Computed values

When a single C adatom on Zn(0001) is calculated with r2SCAN+rVV10 (remark: the adatom is partly embedded, or the surface buckles under it), the distance to the closest Zn atom at the energetically most favorable site is 1.88 angstrom, the Δz from the clean surface's topmost atom, at the most stable binding site is 0.70 angstrom, the Bader partial charge at the energetically preferred site is -1.39 e and the Hirshfeld spin moment (absolute value) of the adsorbed atom at its global-minimum adsorption site is 0.00 μ_B.
When one Ru atom adsorbed on two Zn monolayers grown pseudomorphically on Cu(100) is calculated with r2SCAN+rVV10 (remark: a lower site may have been missed; probably depends on the cell's size; the added element's arrangement is assumed), the d$_{min}$(adatom–Zn) at the saddle point of the lowest-energy hopping path is 2.46 angstrom, the adatom z coordinate at the saddle point of the easiest hop, with the clean surface's topmost atom at z = 0 is 1.35 angstrom, the QTAIM (Bader) charge at the saddle point of the lowest-barrier hop is -0.24 e and the adatom spin moment magnitude (Hirshfeld) at the lowest-barrier hopping saddle point is 1.90 μ_B.